Calculated properties

boron monoarsenide (#187), Ge_As center (site 1 of 2), x_Ge = 12.5%; rev-vdW-DF2; lattice constant a: 3.402 Å; lattice constant c: 7.182 Å; mean distance from the doped site to its 3 nearest neighbours: 1.970 Å; change in volume per atom: -1.837 %
TaMnB4 (R3m), under +1% of biaxial strain in the (0001) plane; PBEsol; lattice constant a: 3.025 Å; lattice constant c: 19.95 Å